Crystal, Case, Functional, Remark, Result
5-atom Ni cluster adsorbed on Si(111) whose top Si atoms each carry one CH3, -, r2SCAN+rVV10, "this method missed its lab check; reactions weren't searched for, so a lower one may exist", energy of the configuration with broken surface bonds relative to the lowest-energy intact one 0.21 eV
Ir(111) surface step HCHO(a) → CH2(a) + O(a) (1.9 MeCp/nm² preadsorbed), 1.61 nm² of surface per periodic cell, rev-vdW-DF2, this method missed its lab check on clean surfaces' barriers; an adsorbed state may be short-lived, ETS − E(separately adsorbed products) 1.17 eV
zinc(II) selenide, "Au_Zn defect, total magnetization (μB): 1 for q = 0, 0 for q = -1", DFT-r2SCAN, "such barriers missed their lab check, and real ones can be far lower", "classical barrier for electron capture at charge state 0 (configuration-coordinate diagram) 1.69 eV; Marcus activation energy for electron capture by the defect in charge state 0 2.17 eV; non-radiative hole-capture barrier by Marcus theory, starting from charge state -1 0.18 eV"
(111) face of bare rhodium, "ordered monolayer of the carboxylic acid C5H10O2 (R-COOH → RCOO* + ½ H2, R = butyl)", rev-vdW-DF2, this kind of calculation missed its lab check, "energetically most favorable coverage on a per-molecule basis (out of 4.02, 4.6 and 5.36) 4.60 molecules/nm²"